Computed values

CsHoSnCl6 (space group P312, #149) by r²SCAN+rVV10 -> electron occupation of the 5p subshell per cesium atom 6.0, occupied Cs 5p band center relative to the valence band maximum -6.94 eV, electron occupation of the 5d subshell per holmium atom 1.7, electron occupation of the 5s subshell per tin atom 2.0, occupied Sn 5s band center relative to the valence band maximum -4.17 eV, electron occupation of the 5p subshell per tin atom 1.3
Sc2AuZn (space group Fm-3m, #225) by r2SCAN meta-GGA -> electron occupation of the 3d subshell per scandium atom 2.0, Sc 3d-band center vs. E_F (occupied states) -2.08 eV, electron occupation of the 5d subshell per gold atom 9.5, Au 5d-band center vs. E_F (occupied states) -5.28 eV, electron occupation of the 3d subshell per zinc atom 9.9, Zn 3d-band center vs. E_F (occupied states) -7.43 eV
CoFeRhO4 (space group P4122) by r²SCAN+U -> electron occupation of the 3d subshell per cobalt atom 7.2, occupied Co 3d band center relative to the valence band maximum -3.49 eV, electron occupation of the 3d subshell per iron atom 5.7, occupied Fe 3d band center relative to the valence band maximum -6.75 eV, electron occupation of the 4d subshell per rhodium atom 7.3, occupied Rh 4d band center relative to the valence band maximum -2.41 eV
HfVTe4 (space group P2/m, #10) by r²SCAN+rVV10 -> electron occupation of the 5d subshell per hafnium atom 2.9, electron occupation of the 3d subshell per vanadium atom 3.8, V 3d-band center vs. E_F (occupied states) -1.59 eV, electron occupation of the 5s subshell per tellurium atom 1.8, Te 5s-band center vs. E_F (occupied states) -10.98 eV, electron occupation of the 5p subshell per tellurium atom 4.3